First-principles data

DFT-HSE06 run on AuAg₂ (space group Immm), copper replacing gold, 1 in 9 finished: DOS within ~0.4 eV of EF = 0.250 states/eV per atom
r2SCAN+D3(BJ)-ATM run on Au₅Cu₆Zn (space group Immm) finished: DOS within ~0.4 eV of EF = 0.281 states/eV per atom
DFT-HSE06 run on Hf₂Mn₃Fe (space group R3̄m), nickel replacing manganese, 1 in 12 finished: DOS within ~0.4 eV of EF = 0.393 states/eV per atom, electron spin polarization in an energy window around EF = -18.65 %, total magnetization of the cell = 34.18 μ_B, highest spin magnetic moment among all atomic sites = 3.291 μ_B
DFT-r2SCAN run on MgFeCo₃O₈ (space group R3̄m), neutral oxygen vacancy defect (3-fold site), 26-atom cell (remark: doubtful: the cell isn't fully relaxed) finished: DOS within ~0.4 eV of EF = 0.392 states/eV per atom, electron spin polarization in an energy window around EF = -29.83 %, total magnetization of the cell = 17.27 μ_B, highest spin magnetic moment among all atomic sites = 4.064 μ_B
r2SCAN+SOC run on La₁₄AlSn (space group P4/mmm), neutral helium at an interstitial site, 32-atom cell finished: DOS within ~0.4 eV of EF = 1.232 states/eV per atom
DFT-r2SCAN run on Ni₂GaS₃ (space group Cc) finished: DOS within ~0.4 eV of EF = 0.775 states/eV per atom
DFT-r2SCAN run on Ag₅Al (space group P4/mmm), neutral silver-on-aluminum antisite defect, 24-atom cell finished: DOS within ~0.4 eV of EF = 0.284 states/eV per atom
DFT-HSE06 run on CaRuBN (space group P4/nmm) finished: DOS within ~0.4 eV of EF = 0.382 states/eV per atom
HSEsol run on SrLaRu₂Ge₂ (space group P4mm), hafnium replacing lanthanum, 1 in 4 finished: DOS within ~0.4 eV of EF = 0.500 states/eV per atom
BEEF-vdW run on BaAu₃Si (space group C2/m) finished: DOS within ~0.4 eV of EF = 0.413 states/eV per atom
DFT-PBEsol run on Ir₂InGa (space group P4/mmm), lead replacing gallium, 1 in 8 finished: DOS within ~0.4 eV of EF = 0.330 states/eV per atom
r2SCAN+SOC run on Nb₂IrSi₂ (space group C2/m) finished: DOS within ~0.4 eV of EF = 0.445 states/eV per atom
DFT-HSE06 run on La₃Pd₈Cu (space group Cm) finished: DOS within ~0.4 eV of EF = 0.295 states/eV per atom
r2SCAN+SOC run on Ba₂Ti₆O₁₃ (space group C2/m), lanthanum replacing titanium (site 3 of 3), 1 in 12 finished: DOS within ~0.4 eV of EF = 0.270 states/eV per atom
DFT-PBEsol run on Hf₂Zr₂NbN₅ (space group C2), sodium replacing zirconium (site 1 of 2), 1 in 6 finished: DOS within ~0.4 eV of EF = 0.292 states/eV per atom
DFT-HSE06 run on HfTi₅C₂N₄ (space group Pmm2), zirconium replacing titanium (site 5 of 5), 1 in 20 finished: DOS within ~0.4 eV of EF = 0.271 states/eV per atom